r2SCAN gives one N atom replacing one O atom in a-InGaZnO4 (q = -1, nitride configuration, d(N–Zn) = 1.87 Å, d(N–In) = 2.05, 2.11, 2.17 Å) (remark: a learned potential made the glass) an ω_max of the defect (harmonic, host fixed) of 760 cm-1 and a Bader charge on that N atom of -1.52 e.
r2SCAN gives oxygen interstitial defect in amorphous In-Ga-Zn oxide of metal composition In:Ga:Zn = 4:1:1 (charge -2, as an oxide ion, with O bonded to Ga at 1.82 Å, Zn at 1.98 Å, In at 2.12 Å) (remark: a learned potential made the glass) an ω_max of the defect (harmonic, host fixed) of 642 cm-1 and a Bader charge on that O atom of -1.30 e.
r2SCAN predicts that F interstitial in amorphous In-Ga-O (In:Ga = 1:5) (charge state -1, fluoride ion, bond lengths F–Ga 2.00 Å and F–In 2.22 Å) (remark: a learned potential made the glass) has an ω_max of the defect (harmonic, host fixed) of 394 cm-1 and a Bader charge on that F atom of -0.80 e.
r2SCAN gives F interstitial in amorphous In-Zn-O (In:Zn = 5:1) (net charge -1, threefold-coordinated fluoride, F–In distance 2.17 Å, F–Zn distances 2.27 and 2.35 Å) (remark: a learned potential made the glass) an ω_max of the defect (harmonic, host fixed) of 344 cm-1 and a Bader charge on that F atom of -0.81 e.
r2SCAN gives the O-site F dopant in amorphous InGaZnO (In/Ga/Zn = 5/1/3) (net charge +1, threefold-coordinated fluoride, F–Ga distance 1.96 Å, F–Zn distances 2.09 and 2.20 Å) (remark: a learned potential made the glass) an ω_max of the defect (harmonic, host fixed) of 369 cm-1 and a Bader charge on that F atom of -0.80 e.
r2SCAN predicts that a single water molecule incorporated molecularly or as two hydroxyl groups in amorphous indium gallium zinc oxide (In:Ga:Zn = 10:1:1) (charge 0, as two hydroxyls, with O bonded to In at 2.12 Å, In at 2.29 Å, In at 2.30 Å, and O bonded to In at 2.09 Å, In at 2.14 Å) (remark: a learned potential made the glass) has an ω_max of the defect (harmonic, host fixed) of 3486 cm-1 and a mean Bader atomic charge Q_B of the specified O atoms of -1.28 e.
r2SCAN gives one F atom replacing one O atom in a-In2O3 (charge -1, as a fluoride ion, with two electrons trapped near it, with F bonded to In at 2.21 Å, In at 2.22 Å) (remark: a learned potential made the glass; in a larger cell the conduction band may take its electrons) an ω_max of the defect (harmonic, host fixed) of 350 cm-1 and a Bader charge on that F atom of -0.82 e.
r2SCAN gives one added water molecule (whole or as two hydroxyls) in amorphous In-Zn oxide (In:Zn = 2:1) (charge 0, as two hydroxyls, with O bonded to Zn at 1.94 Å, In at 2.24 Å, and O bonded to Zn at 2.10 Å, In at 2.21 Å, In at 2.25 Å) (remark: a learned potential made the glass) an ω_max of the defect (harmonic, host fixed) of 3543 cm-1 and a mean Bader atomic charge Q_B of the specified O atoms of -1.29 e.
r2SCAN gives F_O in amorphous In-Ga oxide (In:Ga = 1:2) (charge +1, as a fluoride ion, with F bonded to Ga at 1.92 Å, Ga at 2.01 Å, In at 2.48 Å) (remark: a learned potential made the glass) an ω_max of the defect (harmonic, host fixed) of 493 cm-1 and a Bader charge on that F atom of -0.80 e.
r2SCAN predicts that the O-site F dopant in amorphous InGaZnO (In/Ga/Zn = 1/3/2) (net charge +1, threefold-coordinated fluoride, F–Ga distance 1.95 Å, F–In distances 2.23 and 2.35 Å) (remark: a learned potential made the glass) has an ω_max of the defect (harmonic, host fixed) of 397 cm-1 and a Bader charge on that F atom of -0.80 e.
r2SCAN predicts that F interstitial in amorphous Ga-Zn-O (Ga:Zn = 1:2) (fluoride-type F with three Zn nearest neighbors (1.98, 2.09, 2.13 Å), defect in the -1 state) (remark: a learned potential made the glass) has an ω_max of the defect (harmonic, host fixed) of 359 cm-1 and a Bader charge on that F atom of -0.78 e.
r2SCAN gives F_O in amorphous Ga-Zn oxide (Ga:Zn = 1:1) (net charge +1, threefold-coordinated fluoride, F–Ga distance 1.99 Å, F–Zn distances 2.08 and 2.22 Å) (remark: a learned potential made the glass) an ω_max of the defect (harmonic, host fixed) of 348 cm-1 and a Bader charge on that F atom of -0.79 e.
r2SCAN gives interstitial F in amorphous In-Ga-Zn oxide (In:Ga:Zn = 2:1:1) (charge -1, as a fluoride ion, with F bonded to In at 2.21 Å, In at 2.25 Å) (remark: a learned potential made the glass) an ω_max of the defect (harmonic, host fixed) of 346 cm-1 and a Bader charge on that F atom of -0.81 e.
r2SCAN predicts that the O-site Cl dopant in amorphous InGaZnO (In/Ga/Zn = 1/1/2) (charge +1, as a chloride ion, with Cl bonded to Zn at 2.30 Å, Zn at 2.41 Å, In at 2.52 Å) (remark: a learned potential made the glass) has an ω_max of the defect (harmonic, host fixed) of 285 cm-1 and a Bader charge on that Cl atom of -0.64 e.
r2SCAN gives F interstitial in amorphous In-Zn-O (In:Zn = 1:5) (q = -1, In–F–In bridging fluoride, bond lengths 2.13 and 2.38 Å) (remark: a learned potential made the glass) an ω_max of the defect (harmonic, host fixed) of 377 cm-1 and a Bader charge on that F atom of -0.81 e.
r2SCAN predicts that Cl_O in amorphous In-Zn oxide (In:Zn = 1:1) (charge -1, as a chloride ion, with two electrons trapped near it, with Cl bonded to Zn at 2.34 Å, In at 2.57 Å, In at 2.87 Å) (remark: a learned potential made the glass; in a larger cell the conduction band may take its electrons) has an ω_max of the defect (harmonic, host fixed) of 239 cm-1 and a Bader charge on that Cl atom of -0.67 e.
r2SCAN predicts that O interstitial in amorphous In-Ga-O (In:Ga = 2:1) (charge -2, as an oxide ion, with O bonded to Ga at 1.91 Å, Ga at 1.95 Å, In at 2.17 Å) (remark: a learned potential made the glass) has an ω_max of the defect (harmonic, host fixed) of 621 cm-1 and a Bader charge on that O atom of -1.32 e.